a collision-limit estimate on ωB97M(2)//PBE0-D3(BJ) with Lindemann falloff gives the gas-phase reaction Rh(CH2CHCH2)3 → Rh(CH2CHCH2)2 + CH2CHCH2 (remark: not checked against measurements; far from the other functionals) a log k upper limit (base 10, k in s⁻¹) at 300 °C and 100 Pa N$_{2}$ of -3.7. r²SCAN+rVV10 gives a 180° domain wall on the (010) plane of Pca2_1 Hf$_{0.929}$Ti$_{0.071}$O$_{2}$ (with the tetragonal pattern reversed and the polar layers in register, which is locally Pbca, one random arrangement of 168 sites) (remark: not checked against measurements) a domain wall formation energy per unit area of -32 mJ/m² and a mean barrier for the wall to move one step, held flat (with oxygen crossing the cation plane) of 242 mJ/m². DFT (LDA) predicts that AlN in the NaCl (B1) structure containing 41.7% chromium on the metal sites (stress-free, one quasi-random Al28Cr20N48 cell) (remark: the same calculation in r2SCAN+rVV10 missed its lab check; an electronic state is unsure; a structure has almost no gap, so the k-mesh may be too coarse; a structure wasn't relaxed in its final electronic state; sensitive to the k-mesh or electronic state) has an energy relative to the wurtzite phase of -210.6 meV per formula unit. r²SCAN+rVV10 predicts that the reaction Si-N + HCl → Si-Cl + H-N of one molecule with one Si-N bond in H-containing amorphous SiOCN (11 at.% H, simulated as Si$_{40}$O$_{40}$N$_{18}$C$_{10}$H$_{14}$) (at one 1.69 Å bond picked for a low transition state, with the attacked Si bonded to 2 O and 2 N, and the leaving N to 1 H and 2 Si at angles of 117° and 135° to the bond, in the product) (remark: the glass is a bond-switching model; the attacked bond doesn't fully break) has a Bader effective charge of the Si being attacked of 3.14 e, a Bader charge q(N) of the leaving atom of -1.63 e, a Bader charge of the molecule-derived Cl of -0.77 e and a Bader charge on the transferred H atom of 0.42 e. DFT-HSE06 predicts that the $\mathrm{C_{O}}$–$\mathrm{Ti_{Hf}}$ pair in polar orthorhombic hafnium(IV) oxide in Pca2$_{1}$ (in its lowest form at each charge) (remark: its two charges lie on unlike sites or axes; not checked against measurements) has a transition level ε(2+/2-) measured from the VBM of 3.33 eV, a pressure coefficient of ε(+2/-2) − E$_{V}$ of 7 meV/GPa and a d[E$_{C}$ − ε(+2/-2)]/dP of 2 meV/GPa. DFT-r2SCAN predicts that the hop of a host Si atom into an adjacent Si vacancy in orthorhombic rhodium monosilicide (RhSi) in Pnma (3.71 Å jump with fractional vector -0.5, 0, -0.39) (remark: not checked against measurements) has a forward hop barrier of 2.73 eV. DFT-PBEsol predicts that aluminum atoms randomly occupying titanium lattice sites in hexagonal titanium (Ti) in P6$_{3}$/mmc (12.0 per 100 lattice sites) has a smallest nearest-neighbour separation between aluminum atoms of 2.77 angstrom, a smallest separation between any aluminum atom and its nearest titanium neighbour of 2.76 angstrom and a smallest nearest-neighbour separation between titanium atoms of 2.73 angstrom. DFT-r2SCAN predicts that the beta-Ga$_{2}$O$_{3}$ (111) twin GB (remark: not checked against measurements) has a reversible work of separation into plain, relaxed crystal faces of 2.35 J m⁻² and a bulk W$_{sep}$ on the GB planes of 3.09 J m⁻². RPA+rSE@PBEsol//r²SCAN+rVV10 predicts that Mo(CO)₆ on OH/H-terminated Si(100)-(2×1), one of each per dimer, with the OH groups all on one side of the dimer row (associative (non-dissociative) adsorption at 0.85 nm⁻²) (remark: not checked against measurements) has an E$_{slab}$+ads − E$_{slab}$ − E$_{ads}$,free of -0.49 eV. ωB97M-V/C-PCM//B3LYP-D4 predicts that the aqueous cleavage of the Si-Si bond of Si(OH)-Si at a corner of a ten-atom cage cut from silicon and capped with H, as on a (111) face (a cluster model of silicon) by F⁻ (3 further explicit waters, etchant at 1 mol/L, associative path) (remark: this method missed its lab check; the change with temperature is unreliable) has a log₁₀(k$_{TST}$/s⁻¹) per bond (80 °C, [etchant] = 1 M) of 2.7. r²SCAN+rVV10//rev-vdW-DF2 predicts that the reaction Ti(CH3)Cl3* + SiH3* → Ti(CH3)Cl2* + SiH3Cl* on Si-terminated C49-TiSi2(021) (axes a < c < b) (remark: the same calculation in rev-vdW-DF2 missed its lab check; the barrier may be too low, as DFT didn't follow the whole path; DFT didn't follow the whole path) has an E$_{a}$ relative to separately adsorbed reactants of 1.20 eV. r²SCAN+rVV10 gives Zr-doped o-HfO$_{2}$ (Pca2₁) at 75% of the cation sites, with the dopants layered in successive adjacent cation planes perpendicular to a (stress-free, Zr24Hf8O64 cell, single domain, axis 1 the long one and 3 along the polarization as counted from fluorite) a frozen-ion piezoelectric stress coefficient e33 of 0.65 C m⁻², an e33 (internal-strain contribution) of -2.25 C m⁻² and a clamped-ion C33 of 430 GPa. HSE06 on r²SCAN geometries gives an H atom (of a hydroxyl; nearest O at 0.998 and 1.73 Å; its O has Zn at 2.10 Å (which has 4 O), In at 2.28 Å (5 O), In at 2.36 Å (6 O)) at interstitial H (charge +1; as a hydroxyl; nearest metals Zn at 2.5 Å, In at 2.6 Å, In at 2.7 Å, In at 3.1 Å and Ga at 3.2 Å) in amorphous In-Ga-Zn-O (In:Ga:Zn = 5:1:6) (remark: such values missed their lab check, which had only other elements; a learned potential made the glass) a ²H C_Q of 0.202 MHz and an asymmetry parameter of the nuclear quadrupole interaction of 0.05. TASK on r²SCAN geometries predicts that ZnO (P63mc) with Zr on 6.25% of the Zn sites (2.6×10²¹ cm⁻³) (periodic array of neutral dopants, at the undoped r2SCAN lattice, no spin-orbit coupling) (remark: not checked against measurements) has an energy shift upon doping of the lowest component of the split valence band maximum of -0.631 eV, a spectral weight in the lowest-energy level arising from valence band edge splitting of 9 %, a valence band edge shift due to doping (second split component from the bottom) of 0.061 eV and a Bloch spectral weight of the second level of the split VBM in order of increasing energy of 66 %. PBE0-D3(BJ)//ωB97X-D3(BJ) predicts that the gas-phase dissociation n-C3F7 → C2F5 + CF2 (parent molecule: heptafluoropropyl radical) (remark: not checked against measurements) has a bond dissociation energy (BDE) at 0 K of 2.42 eV. r²SCAN + Boltzmann transport with a constant relaxation time gives hexagonal As4 Ca1 Rh6 in P-6m2 (r2SCAN structure) (remark: this method missed its lab check on Hall coefficients for a constant mean free path) an ordinary low-field Hall coefficient R$_{H}$ for B ∥ a at 295 K (negative for electrons) of -2.11 ×10⁻¹⁰ m³/C, an ordinary weak-field Hall coefficient at 295 K with the field along the c axis (negative for electron-like carriers) of 1.11 ×10⁻¹⁰ m³/C and a direction-averaged initial slope dρ_H/dB of the ordinary Hall resistivity at 295 K (negative if electron-like) of -1.04 ×10⁻¹⁰ m³/C. HSE06 on r²SCAN geometries gives a Ga atom (bonded to 4 O; 3.21 Å from the defect) at an O vacancy (charge 0; the missing O was bonded to 2 In and 1 Zn; nearest metals In at 1.3 Å, In at 2.2 Å, Zn at 2.8 Å, Ga at 3.2 Å and In at 3.5 Å) in amorphous In-Ga-Zn-O (In:Ga:Zn = 3:1:1) (remark: such values missed their lab check; a learned potential made the glass; includes a lasting rearrangement of the glass) a ⁷¹Ga quadrupolar coupling constant C_Q of -16.1 MHz. scalar-relativistic ωB97M-V gives the yttrium–gold neutral-atom pair in isolation (lowest electronic state found, relative to the separate atoms) (remark: not checked against measurements) an energy relative to the separated atoms at R = 0.35 Å of 10405.5 eV, an energy relative to the separated atoms at R = 0.4 Å of 7168.0 eV, an energy relative to the separated atoms at R = 0.45 Å of 5026.5 eV, an energy relative to the separated atoms at R = 0.5 Å of 3567.0 eV, an energy relative to the separated atoms at R = 0.6 Å of 1927.9 eV and an energy relative to the separated atoms at R = 0.7 Å of 1122.6 eV. detailed balance with unit sticking on rev-vdW-DF2 predicts that AlCl/Co(0001) (remark: this method missed its lab check on binding energies) has a log10(k$_{des}$/s⁻¹) at 200 °C of -12.2, a log10(k$_{des}$/s⁻¹) at 300 °C of -7.4 and a log10(k$_{des}$/s⁻¹) at 400 °C of -4.1. r²SCAN+rVV10 gives a C atom (in CH5AlN; bonded to 3 H and Al) of the adsorbed product of the step N-AlMe2* + NH3 → N-AlMe(NH2)* + CH4 (earlier: AlMe3 monomer binds at N-H and loses Me as CH4) on Si$_{3}$N$_{4}$(0001) (β phase, NH$_{2}$: 6.0 nm⁻², NH: 6.0 nm⁻²) (coverage 0.67 per nm²) (remark: the product may have lower forms) a length of the C–H bond of 1.10 angstrom, a length of the C–Al bond of 2.00 angstrom and a height above the topmost non-hydrogen atom of the adsorbate-free surface of 1.9 angstrom. DFT-r2SCAN predicts that B trapped at a vacancy of Al in TiAl3 in I4/mmm (the lowest of the inequivalent Al sites, B next to 4 Ti and 8 Al, including the vacancy's formation, B taken from α-rhombohedral B, removed Al referred to the pure element) (remark: not checked against measurements) has a solution energy without ZPE correction of 1.73 eV. DFT-PBEsol gives Al on W's site in a stack of monoclinic HfO2(010) between W(110) electrodes with 5.6 more O per nm² (in the electrode's outer plane at interface 1, at a site bonded to 1 O + 10 W, 9.4×10¹³ per cm²) (remark: one site in one model; not checked against measurements) a formation energy at the electrode's Fermi level (against fcc Al and bcc W) of -0.67 eV. DFT-r2SCAN predicts that interstitial O in amorphous In-Ga oxide (In:Ga = 1:5) (at a site where it rests at charge 0 as a peroxide ion, with O bonded to Ga at 1.88 Å, In at 2.13 Å, and O bonded to Ga at 1.96 Å, Ga at 1.98 Å) (remark: a learned potential made the glass; not checked against measurements, and a related check on crystals missed; a single hole may be bound too weakly; one site in one model) has a transition level ε(0/1-) measured down from the CBM of 1.11 eV, a transition level ε(1-/2-) measured down from the CBM of 1.06 eV, a transition level ε(0/1-) measured from the VBM of 0.95 eV and a transition level ε(1-/2-) measured from the VBM of 1.00 eV. optB88-vdW//rev-vdW-DF2 predicts that the reaction TaCp(CO)2* → TaCp(CO)* + CO* on Si-terminated TaSi2(10-12) (remark: this method puts whole depositions too far uphill; the surface itself rearranges) has a ΔE$_{rxn}$ (species adsorbed separately) of -0.49 eV.